| formula | symmetry | functional | change in the lowest direct HSE06 energy gap per unit volumetric strain [eV] |
|---|---|---|---|
| Rb2SiP2 | Ibam | HSE06 | -0.87 |